Formula  System  Theory  Remark  H-N ICOHP (avg.), added H attached to 1 N [eV]  Mean ICOBI per H–N bond, added H with 1 N neighbours
initially clean TiN(100) after adsorption of 11.2 H atoms per nm²  0.71 nm² surface cell  r²SCAN+rVV10  a rebuilt layer, which a real surface needn't reach; from a provisional projection  -8.92  0.86
AlN(10-10), with one NH2 on each top Al and one H on each top N, after adsorbing 6.5 HF per nm²  0.93 nm² cell  r²SCAN+rVV10  from a provisional projection  -9.19  0.89